Simulation summary

r2SCAN+rVV10 gives the reaction Si-H + H2 → Si-H + H2 of one molecule with one Si-H bond in Si-rich hydrogenated amorphous silicon nitride (a-SiN:H, 13 at.% H, Si52N56H16 supercell) (cleavage of one typical 1.48 Å bond between the attacked Si (bonded to 1 H, 3 N) and H (bonded to 1 Si)) (remark: this method missed its lab check on reaction energies; the glass is a bond-switching model; an exchange, so it measures only a rearrangement of the glass) a ΔG_rxn (25 °C, gas-phase byproduct, each gas at 1 bar) of 0.00 eV, a ΔG_rxn (400 °C, gas-phase byproduct, each gas at 1 bar) of 0.00 eV and a ΔG_rxn (900 °C, gas-phase byproduct, each gas at 1 bar) of 0.00 eV. r2SCAN+rVV10 predicts that the reaction Si-CH3 + H2S → Si-SH + CH4 of one molecule with one Si-CH3 bond in hydrogenated amorphous silicon-carbon alloy (a-SiC:H) with 42 at.% H (model composition Si40C44H60) (for cleavage of one typical Si–C bond of length 1.89 Å, Si center bound to 4 C, departing C bound to 3 H and 1 Si, angles at C of 111°, 111° and 112° to the bond) (remark: this method missed its lab check on reaction energies; the glass is a bond-switching model) has a ΔG_rxn (25 °C, gas-phase byproduct, each gas at 1 bar) of -0.77 eV, a ΔG_rxn (400 °C, gas-phase byproduct, each gas at 1 bar) of -0.70 eV and a ΔG_rxn (900 °C, gas-phase byproduct, each gas at 1 bar) of -0.61 eV.